Q: What does r2SCAN meta-GGA give for hexagonal LiBa3RuIrO9 (space group P63mc)?
A: The electrons per atom (filled shells, Ba 5p) is 5.9, the band centre from the valence band top (filled shells, Ba 5p) is -11.43 eV, the electrons per atom (filled shells, Ru 4d) is 5.6, the band centre from the valence band top (filled shells, Ru 4d) is -4.27 eV, the electrons per atom (filled shells, Ir 5d) is 6.1 and the band centre from the valence band top (filled shells, Ir 5d) is -5.15 eV.

Q: What does r2SCAN meta-GGA give for monoclinic Ba8In6O17 (space group C2/m)?
A: The electrons per atom (filled shells, Ba 5p) is 5.9, the band centre from the valence band top (filled shells, Ba 5p) is -11.04 eV, the electrons per atom (filled shells, In 5s) is 0.6, the band centre from the valence band top (filled shells, In 5s) is -4.89 eV, the electrons per atom (filled shells, In 5p) is 0.8 and the band centre from the valence band top (filled shells, In 5p) is -2.77 eV.